First-principles data

Crystal & Case & Method & Remark & Result \\
\hline
aqueous Ge–H oxidation of Ge, modeled by the cluster Ge(GeH₃)(OH)₂-H, with HO₂⁻ as the oxidizing agent & reactants plus 3 explicit H2O, etchant conc. 1 M, multistep oxidative route & ωB97M-V/SMD//B3LYP-D4 & this method missed its lab check & electronic energy of the entrance-channel complex relative to the separated-reactant asymptote -50.0 kJ mol⁻¹; electronic energy of TS1 (Ge–O bond formation and H transfer) relative to the separated reactants -28.9 kJ mol⁻¹; E_elec rel. to isolated reactants (INT, adduct) -48.9 kJ mol⁻¹; electronic energy change from the isolated reactants to the product complex -437.7 kJ mol⁻¹ \\
reaction of the HF₂⁻ anion with Si(OSiH₃)₂(OCH₃)–OSiH₃ (model compound for SiO₂) that cleaves the Si–O linkage in water & explicit solvation by 3 further H2O, 1 mol dm⁻³ etchant, by an associative mechanism & ωB97M-V/SMD//B3LYP-D4 & this method missed its lab check & electronic energy of the entrance-channel complex relative to the separated-reactant asymptote -33.2 kJ mol⁻¹; electronic energy of TS1 (Si–F bond formation) relative to the isolated reactants -23.9 kJ mol⁻¹; E_elec rel. to isolated reactants (INT, adduct) -49.5 kJ mol⁻¹; ΔE(TS2, Si–O cleavage + H transfer) vs. separated reactants -20.5 kJ mol⁻¹; electronic energy change from the isolated reactants to the product complex -70.6 kJ mol⁻¹ \\
Si–C bond hydrolysis of the low-k SiCOH model cluster Si(OH)₂F-CH₃ in liquid water & +3 explicit H2O, pure H2O, direct, no adduct & ωB97M-V/SMD//B3LYP-D4 & this method missed its lab check & electronic energy of the entrance-channel complex relative to the separated-reactant asymptote -37.9 kJ mol⁻¹; electronic energy of the transition state relative to the separated reactants (Si-O forms, Si-C breaks and 3 H transfers) 131.1 kJ/mol; electronic energy change from the isolated reactants to the product complex -116.7 kJ mol⁻¹ \\
TaO(OH)₂-NHTaO(OH)₂ + H₃O⁺ acid hydrolysis reaction (aq, Ta–N cleavage, cluster model of oxidized Ta nitride surface) & hydrolytic pathway, 1 M etchant, 3 added explicit waters & ωB97M-V/SMD//B3LYP-D4 & this method missed its lab check; includes the metal's uptake of water; the metal may hold too few waters; forms with a further bridge, which can be much lower, were left out & electronic energy of the entrance-channel complex relative to the separated-reactant asymptote -190.6 kJ mol⁻¹; electronic energy of the Ta–N bond-breaking TS with respect to the isolated reactants -141.0 kJ mol⁻¹; electronic energy change from the isolated reactants to the product complex -196.4 kJ mol⁻¹ \\
breaking of the germanium–oxygen bond of GeF₃-OSiH₃, a cluster mimicking the oxide formed from SiGe, by the F⁻ ion in water & explicit solvation by 3 further H2O, 1 mol dm⁻³ etchant, by an associative mechanism & ωB97M-V/SMD//B3LYP-D4 & this method missed its lab check & electronic energy of the entrance-channel complex relative to the separated-reactant asymptote -22.2 kJ mol⁻¹; ΔE_el (separated reactants → INT1 adduct) -129.4 kJ mol⁻¹; electronic energy of the second transition state relative to the separated reactants (Ge-F forms and 3 H transfers) -113.5 kJ/mol; relative electronic energy of the second intermediate (adduct, separated reactants set to zero) -171.5 kJ mol⁻¹; electronic energy of the third transition state (2 hydrogen transfers) with respect to the isolated reactants -138.5 kJ mol⁻¹; ΔE_elec of the adduct intermediate Int3 vs. separated reactants -150.1 kJ mol⁻¹ \\
Si–C cleavage reaction Si(OH)₃–CH₃ + H2O in aqueous solution (ethylenediamine-assisted, cluster model of low-k OSG) & explicit solvation by 3 further H2O, 1 mol dm⁻³ etchant, by an associative mechanism & ωB97M-V/SMD//B3LYP-D4 & this method missed its lab check & electronic energy of the entrance-channel complex relative to the separated-reactant asymptote -52.5 kJ mol⁻¹; electronic energy of TS1 (Si–O bond formation and H transfer) relative to the separated reactants 1.9 kJ mol⁻¹; E_elec rel. to isolated reactants (INT, adduct) -19.1 kJ mol⁻¹; ΔE(TS2, Si–C cleavage + H transfer) vs. separated reactants 85.9 kJ mol⁻¹; electronic energy change from the isolated reactants to the product complex -139.6 kJ mol⁻¹ \\
the aqueous cleavage of the Si-N bond of Si(CH2SiH3)(OH)2-NHSiH3 (a cluster model of SiCN) by acid hydrolysis with H3O⁺ & 3 further explicit waters, etchant at 1 mol/L, associative path & ωB97M-V/SMD//B3LYP-D4 & this method missed its lab check & electronic energy of the entrance-channel complex relative to the separated-reactant asymptote -56.4 kJ mol⁻¹; electronic energy of TS1 (Si–O bond formation) relative to the isolated reactants -42.8 kJ mol⁻¹; E_elec rel. to isolated reactants (INT, adduct) -58.4 kJ mol⁻¹; ΔE(TS2, Si–N cleavage + H transfer) vs. separated reactants -30.6 kJ mol⁻¹; electronic energy change from the isolated reactants to the product complex -104.9 kJ mol⁻¹ \\
aqueous oxidation of the Si-Ge bond of SiH-Ge at a corner of a ten-atom cage cut from silicon and capped with H, as on a (111) face, with Si elsewhere (a cluster model of SiGe) by H2O2 & reactants plus 3 explicit H2O, etchant conc. 1 M, multistep oxidative route & ωB97M-V/SMD//B3LYP-D4 & this method missed its lab check & electronic energy of the entrance-channel complex relative to the separated-reactant asymptote -22.4 kJ mol⁻¹; electronic energy ΔE of transition state 1 (2 hydrogen transfers and Si–O bond formation) referenced to the free reactants 47.1 kJ mol⁻¹; E_elec rel. to isolated reactants (INT, adduct) 44.5 kJ mol⁻¹; electronic energy of the second transition state relative to the separated reactants (Ge-O forms, Si-Ge breaks, O-O breaks and H transfer) 88.1 kJ/mol; electronic energy change from the isolated reactants to the product complex -432.0 kJ mol⁻¹ \\
Ge–Ge bond cleavage by water in the Ge cluster model Ge(GeH₃)(OH)₂-GeH₃ in the aqueous phase & neat H₂O, associative path, 3 added explicit H₂O & ωB97M-V/SMD//B3LYP-D4 & this method missed its lab check & electronic energy of the entrance-channel complex relative to the separated-reactant asymptote -41.5 kJ mol⁻¹; electronic energy of TS1 (Ge–O bond formation and H transfer) relative to the separated reactants 47.8 kJ mol⁻¹; ΔE_el (separated reactants → INT1 adduct) 46.4 kJ mol⁻¹; relative electronic energy of TS2 (Ge–Ge scission, separated reactants = 0) 85.1 kJ mol⁻¹; E_el(INT2, bond cleaved, new group on the center) − E_el(separated reactants) 82.8 kJ mol⁻¹; electronic energy of the third transition state (2 hydrogen transfers) with respect to the isolated reactants 95.6 kJ mol⁻¹ \\
aqueous-phase reaction of H₃PO₄ with Si(SiH₃)₂(OH)-SiH₃ (Si cluster model) that breaks the Si-Si bond & explicit solvation by 3 extra waters, 1 molar etchant, direct channel, not via an adduct & ωB97M-V/SMD//B3LYP-D4 & this method missed its lab check & electronic energy of the entrance-channel complex relative to the separated-reactant asymptote -41.1 kJ mol⁻¹; electronic energy of the transition state relative to the separated reactants (Si-O forms, Si-Si breaks and H transfer) 52.9 kJ/mol; electronic energy change from the isolated reactants to the product complex -131.3 kJ mol⁻¹ \\
the aqueous cleavage of the Si-N bond of Si(CH3)3-NHSiH3 (a cluster model of SiCN) by acid hydrolysis with H3O⁺ & 3 further explicit waters, etchant at 1 mol/L, associative path & ωB97M-V/SMD//B3LYP-D4 & this method missed its lab check & electronic energy of the entrance-channel complex relative to the separated-reactant asymptote -55.4 kJ mol⁻¹; electronic energy of TS1 (Si–O bond formation) relative to the isolated reactants -37.4 kJ mol⁻¹; E_elec rel. to isolated reactants (INT, adduct) -45.5 kJ mol⁻¹; electronic energy of the second saddle point (Si-N breaking) relative to the separated-reactant asymptote -39.8 kJ mol⁻¹; electronic energy change from the isolated reactants to the product complex -99.6 kJ mol⁻¹ \\
aqueous cleavage of the Si-O bond of Si-OH at a corner of the cube Si8O12, whose other corners bear H (a cluster model of SiO2) by HF & explicit solvation by 3 further H2O, 1 mol dm⁻³ etchant, by an associative mechanism & ωB97M-V/SMD//B3LYP-D4 & this method missed its lab check & electronic energy of the entrance-channel complex relative to the separated-reactant asymptote -34.7 kJ mol⁻¹; electronic energy of TS1 (Si–F bond formation and H transfer) relative to the separated reactants -36.4 kJ mol⁻¹; E_elec rel. to isolated reactants (INT, adduct) -57.8 kJ mol⁻¹; electronic energy of the second saddle point (Si-O breaking) relative to the separated-reactant asymptote -18.4 kJ mol⁻¹; electronic energy change from the isolated reactants to the product complex -37.8 kJ mol⁻¹ \\
aqueous-phase reaction of HF, aided by H₃O⁺, with the silicon nitride model compound Si(OH)₃-NHSiF₃ to break the Si–N bond & explicit solvation by 3 extra waters, 1 molar etchant in preassociated form, associative channel & ωB97M-V/SMD//B3LYP-D4 & this method missed its lab check & electronic energy of the entrance-channel complex relative to the separated-reactant asymptote -43.7 kJ mol⁻¹; electronic energy of TS1 (Si–F bond formation and H transfer) relative to the separated reactants -23.0 kJ mol⁻¹; ΔE_el (separated reactants → INT1 adduct) -52.2 kJ mol⁻¹; ΔE(TS2, H transfer) relative to separated reactants -47.8 kJ mol⁻¹; relative electronic energy of the second intermediate (adduct, separated reactants set to zero) -78.2 kJ mol⁻¹; third-step (H transfer) transition-state electronic energy relative to the reactants at infinite separation -32.2 kJ mol⁻¹ \\
HF-induced splitting of Ga(OH)₂(H₂O)-NHGa(OH)₂(H₂O) (GaN model cluster) at its Ga–N bond with H₃O⁺ as co-reactant under aqueous conditions & reactants plus 3 explicit H2O, preformed etchant complex conc. 1 M, incoming group attaches to the metal first & ωB97M-V/SMD//B3LYP-D4 & this method missed its lab check; includes the metal's uptake of water; the metal may hold too few waters; forms with a further bridge, which can be much lower, were left out & electronic energy of the entrance-channel complex relative to the separated-reactant asymptote -111.0 kJ mol⁻¹; electronic energy of TS1 (Ga–F bond formation) relative to the isolated reactants -97.6 kJ mol⁻¹; electronic energy, with respect to the isolated reactants, of the intermediate with the bond unbroken and a new group other than H2O bound to the metal centre -155.4 kJ mol⁻¹; electronic energy of the second saddle point (Ga-N breaking) relative to the separated-reactant asymptote -66.8 kJ mol⁻¹; electronic energy change from the isolated reactants to the product complex -155.9 kJ mol⁻¹ \\
wet-etch step in which HCl in water breaks the In-P bond of the InP cluster model InCl₂(H₂O)-PH₂ & reactants plus 3 explicit H2O, preformed etchant complex conc. 1 M, incoming group attaches to the metal first & ωB97M-V/SMD//B3LYP-D4 & this method missed its lab check; includes the metal's uptake of water; the metal may hold too few waters & electronic energy of the entrance-channel complex relative to the separated-reactant asymptote -48.0 kJ mol⁻¹; electronic energy of TS1 (In–Cl bond formation) relative to the isolated reactants -38.3 kJ mol⁻¹; ΔE_elec(separated reactants → IM1, bond unbroken, new metal-bound group other than H2O) -70.9 kJ mol⁻¹; ΔE(TS2, H transfer) relative to separated reactants -16.4 kJ mol⁻¹; relative electronic energy of intermediate 2 with the bond uncleaved and a new ligand other than water at the metal center (separated reactants = 0) -85.4 kJ mol⁻¹; electronic energy change from the separated reactants to transition state 3 (In-P bond dissociation) -69.5 kJ mol⁻¹ \\
aqueous reaction of [In(OH)₃-NH₂]⁻, a cluster representing InN in basic solution, with HF₂⁻ to cleave the In-N bond & 3 added explicit waters, c(etchant) = 1 mol/L, via initial addition of the new group to the metal & ωB97M-V/SMD//B3LYP-D4 & this method missed its lab check; continuum solvation is poor at so high a charge; includes the metal's uptake of water; the metal may hold too few waters & electronic energy of the entrance-channel complex relative to the separated-reactant asymptote -139.4 kJ mol⁻¹; electronic energy of TS1 (In–F bond formation) relative to the isolated reactants -115.7 kJ mol⁻¹; ΔE_elec(separated reactants → IM1, bond unbroken, new metal-bound group other than H2O) -151.1 kJ mol⁻¹; E_el(TS2, In–F forming) − E_el(separated reactants) -140.8 kJ mol⁻¹; relative electronic energy of intermediate 2 with the bond uncleaved and a new ligand other than water at the metal center (separated reactants = 0) -156.6 kJ mol⁻¹; electronic energy change from the separated reactants to transition state 3 (In-N bond dissociation) -125.1 kJ mol⁻¹ \\
aqueous cleavage of the B-O bond of B(OH)2-OPO(OH)2 (a cluster model of borophosphosilicate glass) by acid hydrolysis with H3O⁺ & explicit solvation by 3 further H2O, 1 mol dm⁻³ etchant, by an associative mechanism & ωB97M-V/SMD//B3LYP-D4 & this method missed its lab check; probably too high, as the hydronium must stay beside the bond & electronic energy of the entrance-channel complex relative to the separated-reactant asymptote -57.7 kJ mol⁻¹; electronic energy of TS1 (B–O bond formation) relative to the isolated reactants -32.6 kJ mol⁻¹; ΔE_el (separated reactants → INT1 adduct) -49.2 kJ mol⁻¹; ΔE(TS2, H transfer) relative to separated reactants -37.1 kJ mol⁻¹; relative electronic energy of the second intermediate (adduct, separated reactants set to zero) -37.5 kJ mol⁻¹; electronic energy change from the separated reactants to transition state 3 (B-O bond dissociation) -30.4 kJ mol⁻¹ \\
OH⁻-mediated Si–N bond breaking in the Si(NH₂)₂(OH)-NHSiH₃ cluster model of silicon nitride in water & 1 further explicit water, etchant at 1 mol/L, associative path & ωB97M-V/SMD//B3LYP-D4 & this method missed its lab check; with so few waters the separated reactants lie too high, so the etchant seems too reactive & electronic energy of the entrance-channel complex relative to the separated-reactant asymptote -64.1 kJ mol⁻¹; electronic energy of TS1 (Si–O bond formation) relative to the isolated reactants -11.1 kJ mol⁻¹; E_elec rel. to isolated reactants (INT, adduct) -56.3 kJ mol⁻¹; E_elec of transition state TS2 (Si–N cleavage with 2-fold H transfer) relative to the sum of the isolated reactant energies -14.0 kJ mol⁻¹; electronic energy change from the isolated reactants to the product complex -85.5 kJ mol⁻¹ \\
F⁻ attack on SiH₂(OSiH₃)–OSiH₃ (molecular model of hydrogen silsesquioxane) in water with cleavage of the Si–O bond & explicit solvation by 3 further H2O, 1 mol dm⁻³ etchant, by an associative mechanism & ωB97M-V/SMD//B3LYP-D4 & this method missed its lab check & electronic energy of the entrance-channel complex relative to the separated-reactant asymptote -23.6 kJ mol⁻¹; E_elec rel. to isolated reactants (INT, adduct) -54.9 kJ mol⁻¹; electronic energy change from the isolated reactants to the product complex -44.5 kJ mol⁻¹ \\
the aqueous cleavage of the Si-H bond of Si(GeH3)(OH)2-H (a cluster model of SiGe) by HF2⁻ & 3 further explicit waters, etchant at 1 mol/L, associative path & ωB97M-V/SMD//B3LYP-D4 & this method missed its lab check & electronic energy of the entrance-channel complex relative to the separated-reactant asymptote -49.4 kJ mol⁻¹; electronic energy ΔE of transition state 1 (2 hydrogen transfers and Si–F bond formation) referenced to the free reactants -11.7 kJ mol⁻¹; E_elec rel. to isolated reactants (INT, adduct) -38.4 kJ mol⁻¹; ΔE_el(TS2, Si–H cleavage + H transfer) vs. separated reactants -4.5 kJ mol⁻¹; electronic energy change from the isolated reactants to the product complex -130.4 kJ mol⁻¹ \\
Si nitride Si-N scission by HF (Si(NHSiH₃)₂(NH₂)-NHSiH₃ cluster, aqueous phase) & explicit solvation by 3 further H2O, 1 mol dm⁻³ etchant, by an associative mechanism & ωB97M-V/SMD//B3LYP-D4 & this method missed its lab check & electronic energy of the entrance-channel complex relative to the separated-reactant asymptote -60.3 kJ mol⁻¹; electronic energy of TS1 (Si–F bond formation) relative to the isolated reactants -53.9 kJ mol⁻¹; ΔE_el (separated reactants → INT1 adduct) -118.2 kJ mol⁻¹; electronic energy of TS2 (2 H transfers) relative to the separated reactants -37.7 kJ mol⁻¹; relative electronic energy of the second intermediate (adduct, separated reactants set to zero) -80.2 kJ mol⁻¹; electronic energy change from the separated reactants to transition state 3 (Si-N bond dissociation) -67.1 kJ mol⁻¹ \\
ethylenediamine-promoted Si–O bond hydrolysis of the SiO₂ cluster model SiF₃-OSiH₃ in water & explicit solvation by 3 further H2O, 1 mol dm⁻³ etchant, by an associative mechanism & ωB97M-V/SMD//B3LYP-D4 & this method missed its lab check & electronic energy of the entrance-channel complex relative to the separated-reactant asymptote -22.1 kJ mol⁻¹; ΔE_el (separated reactants → INT1 adduct) -127.1 kJ mol⁻¹; electronic energy of the second transition state relative to the separated reactants (Si-O forms and H transfer) -81.6 kJ/mol; relative electronic energy of the second intermediate (adduct, separated reactants set to zero) -130.4 kJ mol⁻¹; ΔE‡_elec (separated reactants → TS3, Si–O bond rupture with H transfer) -91.8 kJ mol⁻¹; electronic energy change from the isolated reactants to the product complex -123.7 kJ mol⁻¹ \\
aqueous acid attack by H₃O⁺ on cluster-modeled SiGe (Ge(SiH₃)(OH)₂-SiH₃) with hydrolytic Ge-Si bond rupture & explicit solvation by 3 extra waters, 1 molar etchant, direct channel, not via an adduct & ωB97M-V/SMD//B3LYP-D4 & this method missed its lab check; probably too high, as the hydronium must stay beside the bond & electronic energy of the entrance-channel complex relative to the separated-reactant asymptote -48.1 kJ mol⁻¹; electronic energy of the transition state relative to the separated reactants (Ge-O forms, Ge-Si breaks and 3 H transfers) 128.2 kJ/mol; electronic energy change from the isolated reactants to the product complex -61.0 kJ mol⁻¹ \\
aqueous cleavage of the Sb-O bond of Sb(OH)2-OSb(OH)2 (a cluster model of the native oxide of a III-V compound of Sb) by OH⁻ & explicit solvation by 3 further H2O, 1 mol dm⁻³ etchant, by an associative mechanism & ωB97M-V/SMD//B3LYP-D4 & this method missed its lab check & electronic energy of the entrance-channel complex relative to the separated-reactant asymptote -69.4 kJ mol⁻¹; electronic energy of TS1 (Sb–O bond formation and H transfer) relative to the separated reactants -44.8 kJ mol⁻¹; E_elec rel. to isolated reactants (INT, adduct) -72.4 kJ mol⁻¹; electronic energy of the second transition state relative to the separated reactants (Sb-O forms and Sb-O breaks) -45.1 kJ/mol; electronic energy change from the isolated reactants to the product complex -65.4 kJ mol⁻¹ \\
aqueous-phase oxidation of Si(OH)₃-SiH₃ (a model cluster for silicon) by HO₂⁻ at the Si-Si bond & 1 further explicit water, etchant at 1 mol/L, multistep oxidation & ωB97M-V/SMD//B3LYP-D4 & this method missed its lab check; with so few waters the separated reactants lie too high, so the etchant seems too reactive & electronic energy of the entrance-channel complex relative to the separated-reactant asymptote -77.8 kJ mol⁻¹; electronic energy of TS1 (Si–O bond formation) relative to the isolated reactants -54.5 kJ mol⁻¹; E_elec rel. to isolated reactants (INT, adduct) -77.5 kJ mol⁻¹; electronic energy of the second transition state relative to the separated reactants (Si-O forms, Si-Si breaks, O-O breaks and H transfer) -47.1 kJ/mol; electronic energy change from the isolated reactants to the product complex -623.2 kJ mol⁻¹ \\
the aqueous cleavage of the Si-Si bond of SiH3-SiH3 (a cluster model of silicon) by NH3 & 3 further explicit waters, etchant at 1 mol/L, direct path with no adduct & ωB97M-V/SMD//B3LYP-D4 & this method missed its lab check & electronic energy of the entrance-channel complex relative to the separated-reactant asymptote -16.1 kJ mol⁻¹; electronic energy of the reaction intermediate (bond broken, new group bound to the centre) relative to the isolated reactants 78.8 kJ mol⁻¹; electronic energy of TS2 (2 H transfers) relative to the separated reactants 103.0 kJ mol⁻¹; electronic energy change from the isolated reactants to the product complex -87.8 kJ mol⁻¹ \\
Si–C bond cleavage in the SiC or SiCO cluster model SiF₃-CH(SiH₃)₂ by F⁻ in aqueous solution & explicit solvation by 3 further H2O, 1 mol dm⁻³ etchant, by an associative mechanism & ωB97M-V/SMD//B3LYP-D4 & this method missed its lab check & electronic energy of the entrance-channel complex relative to the separated-reactant asymptote -32.2 kJ mol⁻¹; electronic energy of the first transition state relative to the separated reactants (Si-F forms and Si-O forms) 11.8 kJ/mol; E_elec rel. to isolated reactants (INT, adduct) -87.9 kJ mol⁻¹; ΔE(TS2, Si–C cleavage + H transfer) vs. separated reactants 30.1 kJ mol⁻¹; electronic energy change from the isolated reactants to the product complex -172.5 kJ mol⁻¹ \\
attack by the O atom of aqueous NH₂OH on TiO₂ (modeled by the Ti(OH)₃-OTi(OH)₃ cluster) with rupture of the Ti–O bond & explicit solvation by 3 extra waters, 1 molar etchant, direct channel, not via an adduct & ωB97M-V/SMD//B3LYP-D4 & this method missed its lab check; includes the metal's uptake of water; the metal may hold too few waters; forms with a further bridge, which can be much lower, were left out & electronic energy of the entrance-channel complex relative to the separated-reactant asymptote -80.4 kJ mol⁻¹; electronic energy of the transition state relative to the separated reactants (Ti-O forms and Ti-O breaks) -40.7 kJ/mol; electronic energy change from the isolated reactants to the product complex -43.6 kJ mol⁻¹ \\
wet-etch step in which H₂SO₄ in water breaks the Si-O bond of the SiO₂ cluster model Si(OSiH₃)₃-OH & explicit solvation by 3 extra waters, 1 molar etchant in preassociated form, associative channel & ωB97M-V/SMD//B3LYP-D4 & this method missed its lab check & electronic energy of the entrance-channel complex relative to the separated-reactant asymptote -50.0 kJ mol⁻¹; electronic energy of TS1 (Si–O bond formation and H transfer) relative to the separated reactants -0.3 kJ mol⁻¹; E_elec rel. to isolated reactants (INT, adduct) -9.7 kJ mol⁻¹; ΔE(TS2, Si–O cleavage + H transfer) vs. separated reactants -7.2 kJ mol⁻¹; electronic energy change from the isolated reactants to the product complex -47.9 kJ mol⁻¹ \\
aqueous-phase reaction of HF, aided by H₃O⁺, with the silicon nitride model compound Si(NH₂)(OH)₂-N(SiH₃)₂ to break the Si–N bond & explicit solvation by 3 extra waters, 1 molar etchant in preassociated form, associative channel & ωB97M-V/SMD//B3LYP-D4 & this method missed its lab check & electronic energy of the entrance-channel complex relative to the separated-reactant asymptote -94.1 kJ mol⁻¹; electronic energy of TS1 (Si–F bond formation and H transfer) relative to the separated reactants -79.6 kJ mol⁻¹; ΔE_el (separated reactants → INT1 adduct) -129.8 kJ mol⁻¹; ΔE(TS2, H transfer) relative to separated reactants -100.0 kJ mol⁻¹; relative electronic energy of the second intermediate (adduct, separated reactants set to zero) -135.8 kJ mol⁻¹; electronic energy change from the separated reactants to transition state 3 (Si-N bond dissociation) -116.0 kJ mol⁻¹ \\
hydrolysis of the Ge–Si bond in the SiGe cluster model Ge(OH)₂F-SiH₃ by H2O in aqueous solution & neat H₂O, associative path, 3 added explicit H₂O & ωB97M-V/SMD//B3LYP-D4 & this method missed its lab check & electronic energy of the entrance-channel complex relative to the separated-reactant asymptote -31.9 kJ mol⁻¹; electronic energy ΔE of transition state 1 (2 hydrogen transfers and Ge–O bond formation) referenced to the free reactants 14.3 kJ mol⁻¹; ΔE_el (separated reactants → INT1 adduct) -5.1 kJ mol⁻¹; electronic energy of the second saddle point (Ge-Si breaking) relative to the separated-reactant asymptote 137.6 kJ mol⁻¹; E_el(INT2, bond cleaved, new group on the center) − E_el(separated reactants) 132.3 kJ mol⁻¹; electronic energy of the third transition state (2 hydrogen transfers) with respect to the isolated reactants 141.1 kJ mol⁻¹ \\
Si–Si scission by F⁻(aq) at SiH(OH)-Si in a Si(100) cluster model (edge site, H-terminated Si10 cage) & explicit solvation by 3 further H2O, 1 mol dm⁻³ etchant, by an associative mechanism & ωB97M-V/SMD//B3LYP-D4 & this method missed its lab check & electronic energy of the entrance-channel complex relative to the separated-reactant asymptote -52.3 kJ mol⁻¹; electronic energy of TS1 (Si–F bond formation) relative to the isolated reactants -28.9 kJ mol⁻¹; ΔE_el (separated reactants → INT1 adduct) -51.1 kJ mol⁻¹; E_el(INT2, bond cleaved, new group on the center) − E_el(separated reactants) -33.6 kJ mol⁻¹; third-step (H transfer) transition-state electronic energy relative to the reactants at infinite separation -13.1 kJ mol⁻¹; electronic energy change from the isolated reactants to the product complex -103.4 kJ mol⁻¹ \\